DFT results

| Crystal | Symmetry | Case | Functional | Remark | Result |
|---|---|---|---|---|---|
| triclinic Ge4Se3S | P-1 | sodium interstitial, ordered alloy | r²SCAN+rVV10 | - | distance from the Na atom to its nearest neighbour, S (charge +1) 2.50 Å |
| cubic Zn4SeS3 | P-43m | zinc-site sodium, ordered alloy | DFT-HSE06 | this charge state isn't settled | distance from the Na atom to its nearest neighbour, S (charge +1) 2.56 Å; displacement of the Na atom from the lattice site (charge +1) 1.50 Å; distance from the Na atom to its nearest neighbour, S (charge -1) 2.54 Å; displacement of the Na atom from the lattice site (charge -1) 0.14 Å |